Compound, Case, Theory, Remark, ΔE_tot w.r.t. the polar polymorph [meV per 5-atom cell]
monolayer Ga2Se2Te in the α-In2Se3 structure with atomic sequence Se–Ga–Se–Ga–Te from bottom to top, "the polar form is the one with its fourfold metal below, in a form with sixfold metals and the middle anion centred (AbCaB), on the polar form's lattice", PBEsol, "not checked against measurements; rough, as the gap is nearly or fully closed; the gap closes away from the polar form, so it's sensitive to the k-mesh", 366.14